First-principles data

With r2SCAN+rVV10, we obtain for Bi2CuSbSe5 (Cmc21, No. 36) a V_zz at the Cu nucleus of -2.06 ×10²¹ V/m², a η_Q(Cu) of 0.45, a magnitude of C_Q(Cu) of 11.0 MHz, a highest NQR transition frequency for Cu of 5.67 MHz, a V_zz at the Sb nucleus of -9.86 ×10²¹ V/m² and a η_Q(Sb) of 0.08. With r2SCAN, we obtain for LaYPd4In2 (P-6m2, No. 187) a Bader volume averaged over La sites of 21.9 Å^3, a Bader volume averaged over Y sites of 15.5 Å^3, a Bader volume averaged over Pd sites of 22.3 Å^3 and a Bader volume averaged over In sites of 21.1 Å^3. With r2SCAN, we obtain for Ca5NbN5 (Pbcm, No. 57) an average Ca Bader charge of 1.44 e, an average Nb Bader charge of 2.15 e and an average N Bader charge of -1.87 e. With r2SCAN+U+rVV10, we obtain for Cs2WBr2F4 (I4/mmm, No. 139) a largest local spin moment inside an integration sphere of 0.89 μ_B. Calculations on ZrFe2Si2 (I4/mmm, No. 139) with r2SCAN yield a bulk elastic modulus of 161 GPa. Calculations on Zr4SiN2 (Cmcm) with r2SCAN yield a C44 of 76.2 GPa, a C55 of 127 GPa and a C66 of 142 GPa. Calculations on MnNi2Al5 (I4/mmm) with r2SCAN yield a colour parameter L* of 80, a CIE a* of 1, a yellowness (b*) of 2 and a metric chroma C*_ab of 2. Calculations on Hf3PdAu2Al3 (P-62m, No. 189) with r2SCAN yield an absorption cross section per particle volume (C_abs/V) for a small sphere immersed in water, 400 to 700 nm of 13 μm²/μm³ and an absorption cross section per particle volume (C_abs/V) for a small sphere immersed in water, 700 to 1350 nm of 4.5 μm²/μm³. With r2SCAN, we obtain for Rb2KCdF5 (Immm, No. 71) a band gap E_g neglecting spin-orbit coupling (r2SCAN) of 4.77 eV. With r2SCAN+rVV10, we obtain for Cu(NH3)5F2·NH3 (P21, No. 4) an energy above the ground-state hull of 15 meV/atom, a cohesion energy of 3.44 eV per atom and a ρ of 1.71 g/cm^3. Calculations on V2MoRu (P4/mmm, No. 123) with r2SCAN yield a C11 of 408 GPa, a C12 of 217 GPa, a C13 of 150 GPa, a C33 of 474 GPa, a C44 of 96.4 GPa and a C66 of 173 GPa. With r2SCAN, we obtain for Th2AuSi3 (P-6m2) a nearest-neighbour bond length d(Au–Si) of 2.44 Å, a d_NN(Si–Si) of 2.44 Å and a nearest-neighbour bond length d(Th–Si) of 3.13 Å. Calculations on Hf4ZnGa11 (P4mm, No. 99) with r2SCAN yield an atomic volume of 17 Å³ per atom. Calculations on Y2Ni12As7 (P-6) with r2SCAN yield an atomic volume of 14 Å³ per atom. With r2SCAN, we obtain for SrNi3Au2 (P6/mmm) a saturation magnetization of 0.17 T and an electron spin polarisation at ε_F of -64 %. Calculations on Sr(SCN)2 (strontium thiocyanate) (C2/c, No. 15) with r2SCAN with spin–orbit coupling yield a valence-band spin-splitting energy of 0.00 meV, a coefficient α of the SOC-induced valence-band spin splitting of 0.00 eV Å, a conduction-band spin splitting of 0.00 meV and a conduction-band spin-splitting coefficient α of 0.00 eV Å. With HSE06, we obtain for TaNbVO6 (P-31c, No. 163) a calculated minimum direct energy gap of 1.55 eV and a calculated energy gap including spin-orbit interaction of 1.47 eV. With r2SCAN, we obtain for NbPd5Zn4 (P4/mmm, No. 123) a V_zz at the Nb nucleus of -1.17 ×10²¹ V/m², a η_Q(Nb) of 0.00, a magnitude of C_Q(Nb) of 9.08 MHz and a highest NQR transition frequency for Nb of 1.51 MHz. With r2SCAN, we obtain for SnNbSe2 (P63/mmc, No. 194) a selenium 4p occupation number per atom of 4.3 and a normalized first moment of the occupied Se 4p projected density of states about E_F of -3.54 eV. With r2SCAN, we obtain for Rh2PtZn3 (P-3m1) a D(E_F) of 0.34 per eV per atom. Calculations on Eu4Ge4O11 (Cmm2, No. 35) with r2SCAN yield an enthalpy of formation of -2.3 eV per atom. Calculations on the 193Ir Mössbauer spectrum of Ir2SnSi (Pmmn, No. 59) with r2SCAN yield an Ir isomer shift relative to Ir metal of -0.24 mm/s. Calculations on La4SnBi2Te (I-4m2, No. 119) with r2SCAN+rVV10 yield a tellurium 5s density of states at the Fermi energy per eV per tellurium atom of 0.00 and a tellurium 5p density of states at the Fermi energy per eV per tellurium atom of 0.015. Calculations on TaRu3 (Pnma, No. 62) with r2SCAN yield an atomic volume of 15 Å³ per atom. Calculations on TiPt2Zn2 (Cmmm, No. 65) with r2SCAN yield a d_NN(Zn–Zn) of 2.43 Å, a nearest-neighbour bond length d(Pt–Zn) of 2.68 Å and a nearest-neighbour bond length d(Ti–Zn) of 2.68 Å. With r2SCAN, we obtain for Zr2CoGa8 (P4/mmm, No. 123) a magnitude of C_Q(Co) of 15.3 MHz and a highest NQR transition frequency for Co of 3.29 MHz. With r2SCAN, we obtain for V3Rh2Pt (P4/mmm) a calculated E_gap of 0.0 eV. Calculations on AuSnAs2 (C2/m, No. 12) with r2SCAN yield an average Au Bader charge of -0.56 e, an average Sn Bader charge of 0.71 e and an average As Bader charge of -0.08 e. Calculations on Na3NbSe4 (P-43m, No. 215) with r2SCAN+rVV10 yield a Bader volume averaged over Na sites of 11.2 Å^3, a Bader volume averaged over Nb sites of 16.0 Å^3 and a Bader volume averaged over Se sites of 48.2 Å^3. Calculations on La3Rh2PtSn3 (P-62m, No. 189) with r2SCAN yield a lanthanum 5d occupation number per atom of 2.2, a normalized first moment of the occupied La 5d projected density of states about E_F of -2.35 eV, a lanthanum 4f occupation number per atom of 0.2, a normalized first moment of the occupied La 4f projected density of states about E_F of -1.61 eV, a rhodium 4d occupation number per atom of 8.4 and a normalized first moment of the occupied Rh 4d projected density of states about E_F of -2.10 eV. Calculations on Ba2Pd3CuSb4 (P-4m2, No. 115) with r2SCAN yield a maximum ρλ over the transport axes of 33.8 ×10⁻¹⁶ Ω m². With r2SCAN, we obtain for Pt2ZnIn (P4/mmm, No. 123) an indium 5p occupation number per atom of 2.3 and a normalized first moment of the occupied In 5p projected density of states about E_F of -4.94 eV.